Simulation summary

Formula & Case & Method & Remark & Result \\
\hline
4H-carborundum & C-S pair (C_i–S_C), on the hexagonal site of C, net spin 0 μB at charge 0 and 1 μB at charge -1 & HSE06 & it has rearranged away from the named sites & mass-weighted displacement ΔQ between the charge states (0/-1) 1.08 amu^½ Å; largest displacement of an atom between the charge states (0/-1) 0.13 Å \\
A-lanthanum sesquioxide & C substituting for O, net spin 1 μB at charge +5 and 0 μB at charge +4, in a metastable form at charge +4 & DD-r2SCAN & one charge is never the lowest (negative U); an unsure charge correction & mass-weighted displacement ΔQ between the charge states (+5/+4) 2.76 amu^½ Å; largest displacement of an atom between the charge states (+5/+4) 0.24 Å \\
oxygen interstitial close to the amorphous HfO2/amorphous InGa3Zn2O8 interface & 4.1 Å into the amorphous HfO2 from interface 2, bonded to 2 Hf + 1 O at charge 0, bonded to 5 Hf at charge -2 & HSE06 & one site in one model; not converged with the cell's size; its depth differs with its charge; this method missed its lab check; includes rebonding & mass-weighted displacement ΔQ between the charge states (0/-2) 13.5 amu^½ Å \\
cubic diamond (carbon) & Cr at a substitutional site, net spin 2 μB at charge 0 and 1 μB at charge -1 & HISS & - & mass-weighted displacement ΔQ between the charge states (0/-1) 0.17 amu^½ Å; largest displacement of an atom between the charge states (0/-1) 0.01 Å \\